DFT results

a mean-field microkinetic model on r2SCAN+rVV10//rev-vdW-DF2 (worse than guessing on published processes) predicts that thermal ALD of Ru on Ru(0001) from Ru(chd)(CO)3, then O2 (doses: 10 Pa for 2 s then 100 Pa for 10 s, with 5 s purges, chd: 1,3-cyclohexadiene) (remark: this model missed its lab check; the model has no sink for the precursor's carbon, so any that stays limits growth; no sign that the precursor is stable) has a high-temperature end of the ALD window for a scan from 50 to 400 °C of 125 °C.

r2SCAN+rVV10//rev-vdW-DF2 gives C2H2/CoSi2(111) (Si-terminated) (remark: the same calculation in rev-vdW-DF2 missed its lab check) an adsorption energy E_ads (negative = bound) of -2.83 eV and a ΔE_form (ref. CH4(g) and H2(g)) of 2.08 eV.

rev-vdW-DF2//r2SCAN+rVV10 gives 2,2,6,6-tetramethyl-3,5-heptanedione (enol) adsorbed on hydroxylated monoclinic HfO2(-111), with 2.3 terminal OH and 2.3 bridging OH per nm² (molecularly adsorbed at 0.57 per nm²) (remark: not checked against measurements; at best metastable, as a reacted form is lower in r2SCAN+rVV10) an adsorption energy (negative if bound) of -1.38 eV.

HSE06-D3(BJ)//r2SCAN+rVV10 predicts that the reaction [C2H3O2]* + HfCp(NMe2)3 → NMe2* + [C2H3O2]Hf(C5H5)(NMe2)2 (HfCp(NMe2)3 = (cyclopentadienyl)tris(dimethylamido)hafnium) at a full inhibitor layer of acetic acid (bound by AcOH + OH* → C2H3O2* + H2O; 3.4 per nm²) on amorphous SiO2 with 4.1 OH per nm² (1.45 nm² cell) (remark: not checked against measurements; one patch of a glass that a learned potential made; the separated products may be too high; the slab has a lower form) has a ΔE, separated reactants → separated products of -0.38 eV.

PBE0-D3(BJ)//ωB97X-D3(BJ) gives the gas-phase dissociative electron attachment e⁻ + AlH2(NHtBu) → AlH2⁻ + NHtBu (remark: not checked against measurements) a minimum energy thermochemically required for the reaction at 0 K of 3.16 eV.

transition-state theory on optB88-vdW//r2SCAN+rVV10 gives the reaction Zr(NMe2)4 → C8H23N4Zr* + H* (by C-H scission; Zr(NMe2)4 = tetrakis(dimethylamido)zirconium) at a full inhibitor layer of bis(dimethylamino)dimethylsilane (bound by SiMe2(NMe2)2 → SiC4H12N* + C2H6N*; 1.3 per nm²) on W(110) (clean surface) (1.48 nm² slab cell, gas phase at 10 Pa) (remark: not checked against measurements; other bonds change too; with estimated vibrations) a log10 of the reverse rate constant in s⁻¹ at 250 °C of 3.8.

ωB97M-V/SMD//B3LYP-D4 gives Ge–Si bond oxidation in Ge(SiH3)(OH)2-SiH3 (SiGe model cluster) by aqueous ClO⁻ (3 extra explicit H2O, [etchant] = 1 M, one-step oxidation, not the lowest path found) (remark: this method missed its lab check; ωB97M-V's barriers for Ge and SiGe are far above those from measured etch rates) a free energy of activation ΔG_act (25 °C, max. rise from reactants or any prior minimum) of 47.4 kJ/mol.

r2SCAN predicts that an N vacancy in an a-HfO2 stack contacted on both sides by TiN(001) electrodes (at interface 1, in the electrode monolayer next to the oxide, with 5 Ti–defect bonds, 8.6×10¹³ cm⁻²) (remark: one site in one model; not checked against measurements) has a defect formation energy for electrons exchanged with the electrode Fermi level, with respect to N2 molecules of 2.85 eV.

r2SCAN-D4/SMD//B3LYP-D4 predicts that the breaking of the Ge-Sn bond in a cluster model of GeSn, Ge(OH)3-SnH3, on reaction with F⁻ in the aqueous phase (1 M etchant, 3 more waters treated explicitly, associative channel) (remark: this method missed its lab check; the change with temperature is unreliable) has a log10 of the Eyring rate constant per bond (s⁻¹) at 80 °C and 1 M etchant of -1.8.

optB88-vdW//rev-vdW-DF2 gives PF3-covered Al/Rh-terminated RhAl(110) (slab area 1.01 × 10⁻¹⁴ cm² per cell) (remark: not checked against measurements; a forced packing, past saturation) an average chemisorption or physisorption energy per adsorbate at 6.9 per nm², negative if bound of -0.66 eV and an average chemisorption or physisorption energy per adsorbate at 7.9 per nm², negative if bound of 0.05 eV.

PBEsol gives wurtzite AlN with Zn on 6.25% of the cation sites and compensating vacancies on 2.08% of the N sites (stress-free, one quasi-random Al45Zn3N47 cell) (remark: the same calculation in r2SCAN+rVV10 missed its lab check) a high-frequency dielectric constant perpendicular to the c axis of 4.72 and an electronic contribution-only relative permittivity ε∞,33, 3 ∥ c of 5.03.

r2SCAN-D4//ωB97X-D3(BJ) gives the reactant complex of the gas-phase reaction C6H5NH2 + Si(OH)3(Si(OH)3) → SiH(OH)3 + Si(OH)3(NHC6H5) (singlet; second reactant: a molecular model of an oxygen vacancy, which is an Si-Si bond; surface modeled: silica) (remark: not checked against measurements) a ΔH(298 K) relative to separated reactants of -45.1 kJ/mol.

r2SCAN on HSE06 geometries gives a Si_i center in 4H-SiC (4H polytype, charge -1, spin 1/2, about C1 symmetry, nucleus: Si with 4 C at 1.88 to 1.92 Å, 2.91 Å from the atom with the most spin) (remark: this charge is never the stable one) a spin density integrated over the atom's Voronoi cell of 0.045 electrons.

rev-vdW-DF2 predicts that the reaction MoCl4* + H* → MoCl3* + HCl* on Si-terminated Mo3Si(110) (remark: this method puts whole depositions too far uphill) has a reaction energy relative to isolated adsorbed species, without coadsorbate interactions of 0.41 eV.

RPBE on PBEsol geometries gives Sn on Ta's site at the 1/2⟨111⟩ screw dislocation in Ta (Im-3m) (Burgers vector 1/2⟨111⟩, line along ⟨111⟩, one defect per 8.5 Å of line) (remark: the same calculation in r2SCAN missed its lab check) a defect–dislocation binding energy, positive for attraction of 0.14 eV.

r2SCAN gives cubic LaIrSi (No. 198) (structure optimized with r2SCAN) a ballistic-limit conductance per cross-sectional area, current crossing the (001) plane of 0.212 ×10¹⁵ S/m², a ballistic-limit conductance per cross-sectional area, current crossing the (110) plane of 0.224 ×10¹⁵ S/m² and a ballistic-limit conductance per cross-sectional area, current crossing the (111) plane of 0.233 ×10¹⁵ S/m².

r2SCAN + Boltzmann transport with a constant relaxation time gives orthorhombic LaAl (No. 63) (DFT structure at the r2SCAN level, a axis longest and c shortest) (remark: this method missed its lab check on Hall coefficients for a constant mean free path; so anisotropic that a polycrystal's value can lie far from the mean) an ordinary RH at 295 K (H ∥ a, low-field limit, negative if electron-like) of -13.3 ×10⁻¹⁰ m³/C, an ordinary low-field Hall coefficient RH for B ∥ b at 295 K (negative for electrons) of 14.0 ×10⁻¹⁰ m³/C, a low-field ordinary Hall coefficient RH at 295 K for B ∥ c of -17.9 ×10⁻¹⁰ m³/C and a directional mean of the ordinary Hall coefficient for ωcτ ≪ 1 at 295 K (RH < 0 for electrons) of -5.72 ×10⁻¹⁰ m³/C.

r2SCAN+rVV10 gives the reaction N-SiH2(NEt2)* + N → N-SiH2(NEtCHMe)* + NH (hydrogen abstraction by a radical; following N-H* + SiH2(NEt2)2 → N-SiH2(NEt2)* + HNEt2; the grafted Si is bonded to one NH of the surface) on β-Si3N4(0001) surface with 6.0 NH2/nm² and 6.0 NH/nm² (simulation box cross-sectional area: 1.50 nm2) (remark: not checked against measurements) an E(separated products) − E(separated reactants) of 0.35 eV, a ΔE_rxn from separated reactants to products still adsorbed on the surface of 0.15 eV and an E_des of the gas-phase product of 0.20 eV.

harmonic transition-state theory on optB88-vdW//rev-vdW-DF2 gives loss of one H atom from adsorbed HCN to the surface, forming CN* and H*, on Si-terminated MoSi2(112) in the tetragonal phase (remark: the same calculation in rev-vdW-DF2 missed its lab check on barriers) a log10 of the reverse reaction rate per site in s⁻¹ at unit coverages and 300 °C of 1.0 and a log10 of the probability of reaction per surface impingement from the gas at 300 °C of -1.1.

HSE06 ΔSCF on r2SCAN geometries gives a P_i center in InP (charge +1, atom: P with 2 P at 2.22 Å and 1 In at 2.46 Å, part of the defect) (remark: such values missed their lab check, which had only other elements; one k-point can split like atoms by about 0.3 eV) a P 2p binding energy shift with respect to the pristine bulk of 0.90 eV.

r2SCAN gives the oxygen vacancy with adjacent nitrogen substitution (2 N for 2 O) close to the interface of amorphous SiO2 on amorphous InGaZnO4 (model 2) (in the amorphous InGaZnO4, 0.5 Å away from interface 2) (remark: one site in one model; shallow levels aren't counted; the defect moves or rebonds away from this site; includes a wider rearrangement of the stack) a stable charge state at the VBM of amorphous InGaZnO4 of 4 e and a stable charge state with the Fermi level at the conduction band minimum of a-InGaZnO4 of 0.00 e.

r2SCAN gives a Zn atom (bonded to 4 O; 3.89 Å from the defect) at an O vacancy holding one H (charge -1; as H on metal; the missing O was bonded to 1 Ga and 2 Zn; nearest metals Zn at 1.6 Å, Ga at 1.7 Å, Zn at 2.1 Å, Zn at 2.8 Å and Zn at 3.7 Å) in amorphous InGaZnO4 of low density (5.24 g/cm³) (remark: such values missed their lab check; a learned potential made the glass; it may ionize in a larger cell; metals trap two of the electrons, and in HSE06 such forms are almost never as stable as charge +1; the sign means little, as η is near 1) a nuclear quadrupole coupling constant C_Q of ⁶⁷Zn of 11.8 MHz and a quadrupolar asymmetry parameter ηQ of 0.94.

rev-vdW-DF2//r2SCAN+rVV10 gives the removal of one surface atom as H2O(g) on rearranged fluorinated (-111)-oriented monoclinic ZrO2 surface with F, after adsorption of 1.5 × 10¹⁴ HF molecules/cm² (periodic surface cell, 1.33 nm² in area) (remark: not checked against measurements; an upper bound) a lowest removal energy found among the sites, with any ligands supplied by the surface of 1.85 eV.

transition-state theory on optB88-vdW//r2SCAN+rVV10 gives (dimethylamino)dimethyl(3,3,3-trifluoropropyl)silane adsorbed on Mo(110) (clean surface) (1.12 nm² slab cell, gas phase at 10 Pa) (remark: not checked against measurements) a log10 of the fractional coverage of physisorbed or chemisorbed intact molecules in equilibrium with the gas at 250 °C, not counting reactions of -3.1.